## amorphous GaZnO_x (Ga/Zn = 2/1), O atom (bonded to 3 Ga; 3.28 Å from the defect) at interstitial H (charge -1; as a hydroxyl; nearest metals Zn at 2.4 Å, Ga at 2.4 Å, Ga at 2.4 Å, Zn at 2.5 Å and Ga at 2.6 Å)
HSE06 on r²SCAN geometries results
remark: such values missed their lab check; a learned potential made the glass; metals trap two of the electrons; includes a lasting rearrangement of the glass
C_Q (e²qQ/h) of ¹⁷O: 5.70 MHz

## amorphous In2O3, O atom (bonded to 3 In at 2.04 to 2.09 Å), defect-free, quenched sample 5
DFT-r2SCAN results
remark: such values missed their lab check; a learned potential made the glass
C_Q (e²qQ/h) of ¹⁷O: 4.92 MHz
electric field gradient asymmetry parameter: 0.30

## amorphous In-Zn oxide (In:Zn = 5:1), O atom (bonded to 2 In and 2 Zn; 3.72 Å from the defect) at an O vacancy holding one H (charge -1; as H on metal; the missing O was bonded to 3 In; nearest metals In at 1.9 Å, In at 2.0 Å, In at 3.4 Å, In at 3.5 Å and Zn at 3.5 Å)
HSE06 on r²SCAN geometries results
remark: such values missed their lab check; a learned potential made the glass; it may ionize in a larger cell; metals trap two of the electrons, and in HSE06 such forms are almost never as stable as charge +1
C_Q (e²qQ/h) of ¹⁷O: 3.82 MHz

## amorphous InZnO_x (In/Zn = 1/2), O atom (bonded to 1 In and 2 Zn; 2.61 Å from the defect) at interstitial H (charge -1; as H on metal; nearest metals Zn at 1.6 Å, In at 2.2 Å, Zn at 2.4 Å, Zn at 3.1 Å and In at 3.3 Å)
LAK on r²SCAN geometries results
remark: such values missed their lab check; a learned potential made the glass; usually not the lowest form at this charge
C_Q (e²qQ/h) of ¹⁷O: 3.58 MHz

## amorphous Ga-Zn oxide (Ga:Zn = 1:2), O atom (bonded to 4 Zn; 3.85 Å from the defect) at interstitial H (charge -1; as a hydroxyl; nearest metals Zn at 2.5 Å, Ga at 2.5 Å, Zn at 2.6 Å, Zn at 2.7 Å and Zn at 3.0 Å)
LAK on r²SCAN geometries results
remark: such values missed their lab check; a learned potential made the glass; metals trap two of the electrons, and in HSE06 such forms are almost never as stable as charge +1; includes a lasting rearrangement of the glass
C_Q (e²qQ/h) of ¹⁷O: -1.47 MHz

## amorphous InZnO_x (In/Zn = 2/1), O atom (bonded to 3 In and 1 Zn; 3.06 Å from the defect) at an O vacancy (charge +2; the missing O was bonded to 4 In and 1 Zn; nearest metals In at 2.3 Å, In at 2.3 Å, Zn at 2.4 Å, In at 2.4 Å and In at 2.5 Å)
DFT-r2SCAN results
remark: such values missed their lab check; a learned potential made the glass
C_Q (e²qQ/h) of ¹⁷O: -3.33 MHz
electric field gradient asymmetry parameter: 0.67

## In-Ga-Zn oxide (amorphous, 2:1:2 metal atomic ratio), O atom (bonded to 1 In, 1 Ga and 1 Zn; 2.73 Å from the defect) at an O vacancy (charge 0; the missing O was bonded to 1 In, 1 Ga and 1 Zn; nearest metals Ga at 1.7 Å, Zn at 1.8 Å, Zn at 2.6 Å, In at 2.9 Å and Ga at 3.7 Å)
DFT-r2SCAN results
remark: such values missed their lab check; a learned potential made the glass
C_Q (e²qQ/h) of ¹⁷O: 5.49 MHz
electric field gradient asymmetry parameter: 0.49

## In-Ga-Zn oxide (amorphous, 1:4:1 metal atomic ratio), O atom (neighbours Ga at 1.91 Å (which has 4 O), Zn at 2.06 Å (3 O), Ga at 2.08 Å (5 O), In at 2.16 Å (5 O); 2.48 Å from the defect) at interstitial H (charge -1; as H on metal; nearest metals Zn at 1.6 Å, Ga at 1.8 Å, Ga at 2.4 Å, Ga at 2.8 Å and Ga at 2.9 Å)
DFT-r2SCAN results
remark: such values missed their lab check; a learned potential made the glass; usually not the lowest form at this charge; includes a lasting rearrangement of the glass
C_Q (e²qQ/h) of ¹⁷O: -1.78 MHz
electric field gradient asymmetry parameter: 0.24

## amorphous InGaO_x (In/Ga = 1/5), O atom (bonded to 1 In and 2 Ga at 1.81 to 2.15 Å), melt-quench model no. 6, without defects
DFT-r2SCAN results
remark: such values missed their lab check; a learned potential made the glass
C_Q (e²qQ/h) of ¹⁷O: 4.32 MHz
electric field gradient asymmetry parameter: 0.70

## amorphous InZnO_x (In/Zn = 1/5), O atom (bonded to 2 In and 1 Zn at 1.92 to 2.14 Å), melt-quench model no. 6, without defects
DFT-r2SCAN results
remark: such values missed their lab check; a learned potential made the glass; the sign means little, as η is near 1
C_Q (e²qQ/h) of ¹⁷O: 3.42 MHz
electric field gradient asymmetry parameter: 0.94

## amorphous In-Ga oxide (In:Ga = 2:1), O atom (bonded to 4 In; 3.76 Å from the defect) at an O vacancy (charge 0; the missing O was bonded to 2 In and 1 Ga; nearest metals In at 1.7 Å, In at 1.9 Å, Ga at 2.0 Å, In at 3.6 Å and In at 3.8 Å)
LAK on r²SCAN geometries results
remark: such values missed their lab check; a learned potential made the glass
C_Q (e²qQ/h) of ¹⁷O: 2.93 MHz

## amorphous In-Zn oxide (In:Zn = 1:3), O atom (bonded to 5 Zn; 3.78 Å from the defect) at an O vacancy (charge 0; the missing O was bonded to 2 In and 1 Zn; nearest metals Zn at 1.2 Å, In at 1.9 Å, In at 2.1 Å, Zn at 3.2 Å and Zn at 3.4 Å)
HSE06 on r²SCAN geometries results
remark: such values missed their lab check; a learned potential made the glass
C_Q (e²qQ/h) of ¹⁷O: 2.93 MHz

## In-Ga-Zn oxide (amorphous, 4:2:3 metal atomic ratio), O atom (bonded to 2 In and 1 Zn; 3.12 Å from the defect) at an O vacancy (charge 0; the missing O was bonded to 2 In and 2 Zn; nearest metals Zn at 1.8 Å, In at 1.9 Å, Zn at 2.1 Å, In at 2.4 Å and Ga at 3.4 Å)
LAK on r²SCAN geometries results
remark: such values missed their lab check; a learned potential made the glass
C_Q (e²qQ/h) of ¹⁷O: -2.78 MHz

## amorphous GaZnO_x (Ga/Zn = 5/1), O atom (bonded to 3 Ga; 2.75 Å from the defect) at an O vacancy (charge +2; the missing O was bonded to 3 Ga; nearest metals Ga at 1.7 Å, Ga at 2.4 Å, Ga at 2.7 Å, Ga at 2.9 Å and Ga at 3.2 Å)
LAK on r²SCAN geometries results
remark: such values missed their lab check; a learned potential made the glass
C_Q (e²qQ/h) of ¹⁷O: 5.80 MHz

## amorphous In-Ga-Zn oxide (In:Ga:Zn = 1:3:2), O atom (bonded to 1 In, 2 Ga and 1 Zn; 2.69 Å from the defect) at an O vacancy holding one H (charge +1; as H on metal; the missing O was bonded to 1 Ga and 3 Zn; nearest metals Zn at 1.9 Å, Zn at 1.9 Å, Ga at 2.4 Å, Zn at 3.0 Å and Ga at 3.4 Å)
LAK on r²SCAN geometries results
remark: such values missed their lab check; a learned potential made the glass; the sign means little, as η is near 1
C_Q (e²qQ/h) of ¹⁷O: 2.78 MHz

## amorphous Ga-Zn oxide (Ga:Zn = 1:1), O atom (neighbours Ga at 1.97 Å (which has 4 O), Zn at 1.97 Å (4 O), Ga at 1.98 Å (4 O), Zn at 2.13 Å (4 O); 2.61 Å from the defect) at an O vacancy holding two H (charge 0; as two H on metals; the missing O was bonded to 2 Ga and 1 Zn; nearest metals Ga at 1.8 Å, Zn at 2.0 Å, Zn at 3.0 Å, Zn at 3.1 Å and Ga at 3.2 Å)
HSE06 on r²SCAN geometries results
remark: such values missed their lab check; a learned potential made the glass; includes a lasting rearrangement of the glass
C_Q (e²qQ/h) of ¹⁷O: 5.52 MHz
electric field gradient asymmetry parameter: 0.87

## In-Ga-Zn oxide (amorphous, 5:1:6 metal atomic ratio), O atom (bonded to 1 In, 1 Ga and 2 Zn at 1.89 to 2.27 Å), melt-quench model no. 6, without defects
HSE06 on r²SCAN geometries results
remark: such values missed their lab check; a learned potential made the glass
C_Q (e²qQ/h) of ¹⁷O: -2.82 MHz

## In-Ga-Zn oxide (amorphous, 2:1:1 metal atomic ratio), O atom (bonded to 4 In at 2.06 to 2.23 Å), melt-quench model no. 8, without defects
HSE06 on r²SCAN geometries results
remark: such values missed their lab check; a learned potential made the glass
C_Q (e²qQ/h) of ¹⁷O: 2.31 MHz

## amorphous In-Ga-Zn oxide (In:Ga:Zn = 1:1:2), O atom (bonded to 2 Ga and 1 Zn; 3.42 Å from the defect) at an O vacancy (charge 0; the missing O was bonded to 2 Ga and 1 Zn; nearest metals Ga at 1.5 Å, Ga at 1.7 Å, Zn at 2.0 Å, Zn at 3.5 Å and Ga at 3.6 Å)
LAK on r²SCAN geometries results
remark: such values missed their lab check; a learned potential made the glass
C_Q (e²qQ/h) of ¹⁷O: 5.14 MHz

## In-Ga-Zn oxide (amorphous, 10:1:1 metal atomic ratio), O atom (bonded to 3 In at 2.03 to 2.17 Å), melt-quench model no. 7, without defects
DFT-r2SCAN results
remark: such values missed their lab check; a learned potential made the glass
C_Q (e²qQ/h) of ¹⁷O: 4.09 MHz
electric field gradient asymmetry parameter: 0.61

## amorphous Ga2O3, O atom (bonded to 3 Ga; to 4 Ga without the defect; 3.92 Å from the defect) at interstitial H (charge -1; as H on metal; nearest metals Ga at 1.6 Å, Ga at 1.9 Å, Ga at 2.9 Å, Ga at 3.0 Å and Ga at 3.4 Å)
HSE06 on r²SCAN geometries results
remark: such values missed their lab check; a learned potential made the glass; usually not the lowest form at this charge; includes a lasting rearrangement of the glass; the sign means little, as η is near 1
C_Q (e²qQ/h) of ¹⁷O: 3.94 MHz

## low-density a-InGaZnO<sub>4</sub> (ρ = 5.24 g/cm³), O atom (bonded to 2 Ga and 1 Zn; 2.77 Å from the defect) at an O vacancy (charge +2; the missing O was bonded to 1 In, 1 Ga and 1 Zn; nearest metals Zn at 1.8 Å, In at 2.3 Å, Ga at 2.5 Å, Ga at 3.5 Å and In at 4.0 Å)
DFT-r2SCAN results
remark: such values missed their lab check; a learned potential made the glass; includes a lasting rearrangement of the glass
C_Q (e²qQ/h) of ¹⁷O: 4.95 MHz
electric field gradient asymmetry parameter: 0.32

## In-Ga-Zn oxide (amorphous, 3:2:1 metal atomic ratio), O atom (bonded to 3 In; 3.20 Å from the defect) at interstitial H (charge +1; as a hydroxyl; nearest metals In at 2.5 Å, In at 2.5 Å, In at 2.6 Å, In at 3.1 Å and Ga at 3.3 Å)
LAK on r²SCAN geometries results
remark: such values missed their lab check; a learned potential made the glass; the sign means little, as η is near 1
C_Q (e²qQ/h) of ¹⁷O: 3.87 MHz

## amorphous InZnO_x (In/Zn = 1/1), O atom (bonded to 2 In and 2 Zn; 2.69 Å from the defect) at interstitial H (charge -1; as H on metal; nearest metals Zn at 1.6 Å, In at 2.0 Å, Zn at 2.4 Å, Zn at 2.7 Å and Zn at 3.1 Å)
LAK on r²SCAN geometries results
remark: such values missed their lab check; a learned potential made the glass; usually not the lowest form at this charge; includes a lasting rearrangement of the glass
C_Q (e²qQ/h) of ¹⁷O: 0.67 MHz

## In-Ga-Zn oxide (amorphous, 2:1:3 metal atomic ratio), O atom (bonded to 4 In at 2.15 to 2.28 Å), melt-quench model no. 3, without defects
DFT-r2SCAN results
remark: such values missed their lab check; a learned potential made the glass
C_Q (e²qQ/h) of ¹⁷O: 0.94 MHz
electric field gradient asymmetry parameter: 0.37

## amorphous GaZnO_x (Ga/Zn = 1/5), O atom (bonded to 1 Ga and 2 Zn; 3.96 Å from the defect) at interstitial H (charge +1; as a hydroxyl; nearest metals Zn at 2.4 Å, Ga at 2.5 Å, Zn at 2.6 Å, Ga at 2.6 Å and Zn at 2.8 Å)
HSE06 on r²SCAN geometries results
remark: such values missed their lab check; a learned potential made the glass
C_Q (e²qQ/h) of ¹⁷O: 5.11 MHz

## In-Ga-Zn oxide (amorphous, 1:2:1 metal atomic ratio), O atom (bonded to 1 In, 2 Ga and 1 Zn; 2.91 Å from the defect) at an O vacancy holding one H (charge -1; as H on metal; the missing O was bonded to 1 In and 2 Ga; nearest metals Ga at 1.9 Å, In at 2.0 Å, Ga at 2.5 Å, Zn at 2.7 Å and In at 3.1 Å)
HSE06 on r²SCAN geometries results
remark: such values missed their lab check; a learned potential made the glass; metals trap two of the electrons, and in HSE06 such forms are almost never as stable as charge +1; includes a lasting rearrangement of the glass
C_Q (e²qQ/h) of ¹⁷O: -2.38 MHz

## In-Ga-Zn oxide (amorphous, 3:1:1 metal atomic ratio), O atom (bonded to 1 In and 2 Zn at 1.84 to 2.09 Å), melt-quench model no. 5, without defects
HSE06 on r²SCAN geometries results
remark: such values missed their lab check; a learned potential made the glass
C_Q (e²qQ/h) of ¹⁷O: 4.41 MHz

## In-Ga-Zn oxide (amorphous, 2:3:1 metal atomic ratio), O atom (bonded to 2 In and 2 Ga; 3.06 Å from the defect) at interstitial H (charge -1; as a hydroxyl; nearest metals Zn at 2.2 Å, In at 2.4 Å, In at 2.6 Å, In at 2.8 Å and Ga at 3.3 Å)
HSE06 on r²SCAN geometries results
remark: such values missed their lab check; a learned potential made the glass; metals trap two of the electrons, and in HSE06 such forms are almost never as stable as charge +1
C_Q (e²qQ/h) of ¹⁷O: 3.47 MHz

## In-Ga-Zn oxide (amorphous, 1:1:4 metal atomic ratio), O atom (bonded to 1 In, 1 Ga and 2 Zn; 2.82 Å from the defect) at an O vacancy with one H 2.1 Å away (charge -1; as H on metal; the missing O was bonded to 1 Ga and 2 Zn; the metals nearest to the vacant site are Ga at 1.5 Å, Zn at 1.6 Å, Zn at 1.9 Å, Ga at 3.3 Å and Zn at 3.4 Å)
LAK on r²SCAN geometries results
remark: such values missed their lab check; a learned potential made the glass; it may ionize in a larger cell; metals trap two of the electrons, and in HSE06 such forms are almost never as stable as charge +1
C_Q (e²qQ/h) of ¹⁷O: 3.19 MHz

## amorphous In-Ga-Zn oxide (In:Ga:Zn = 3:1:2), O atom (bonded to 5 In; to 4 In without the defect; 2.82 Å from the defect) at an O vacancy (charge 0; the missing O was bonded to 4 In; nearest metals In at 2.0 Å, In at 2.1 Å, In at 2.2 Å, In at 2.6 Å and Ga at 3.5 Å)
LAK on r²SCAN geometries results
remark: such values missed their lab check; a learned potential made the glass; includes a lasting rearrangement of the glass
C_Q (e²qQ/h) of ¹⁷O: 1.35 MHz